Calculated properties

RPBE on r2SCAN geometries run on interstitial In in amorphous Ni50Ta50, initially placed in the largest voids and relaxed, averaged over sites (remark: the same calculation in r2SCAN missed its lab check; a learned potential made the glass; single hops understate the barrier to diffusion) finished: barrier of the easiest single hop = 1.66 eV
PBEsol on r2SCAN geometries run on an extra Ge atom in amorphous Ru37Ta37N26, relaxed from the largest voids, mean over sites (remark: the same calculation in r2SCAN missed its lab check; a learned potential made the glass; other atoms move most in some hops; single hops understate the barrier to diffusion) finished: barrier of the easiest single hop = 1.14 eV, solution energy at the easiest hop's saddle (against bulk Ge) = 1.80 eV